Simulation summary

Task: estimate the r²SCAN result for FeSe (space group No. 129).
Answer: separation ΔE between the top valence band and the next lower band at the hole band edge 1.01 eV